Computed values

- amorphous InGaZnO4 quenched at 3 K/ps, O atom (bonded to 2 In and 1 Zn; 3.92 Å from the defect) at an O vacancy holding one H (charge -1; as H on metal; the missing O was bonded to 2 In and 1 Zn; nearest metals Zn at 1.4 Å, Ga at 1.5 Å, In at 2.4 Å, Zn at 2.9 Å and Zn at 3.5 Å): HSE06 on r²SCAN geometries (remark: such values missed their lab check; a learned potential made the glass; metals trap two of the electrons, and in HSE06 such forms are almost never as stable as charge +1) ¹⁷O quadrupole coupling constant (C_Q) 4.87 MHz